Computed values

r2SCAN+rVV10 predicts that an M-phase (P21/c) ZrO2 (-111) film with 6 layers of metal ions and vacuum on both sides (with 2 H2O taken up on each face, doped with 1 Al for Zr and 1 interstitial H per 44 Å² cell, dopants in the second cation layer) (remark: not checked against measurements) has a reaction energy for Al doping that consumes corundum and H2O and yields monoclinic ZrO2 of 0.957 eV per Al.
r2SCAN+rVV10 gives an antipolar Pbca HfO2 (001) slab in vacuum (6 cation layers) (indexed on a 10.0 × 5.2 × 5.0 Å cell, bare, doped with 1 Al for Hf and 1 interstitial H per 52 Å² cell, dopants in the middle layers) (remark: not checked against measurements) a reaction energy for Al doping that consumes corundum and H2O and yields monoclinic HfO2 of 1.038 eV per Al and an abs. change in face-to-face E_vac offset (doped vs. undoped) of 0.88 eV.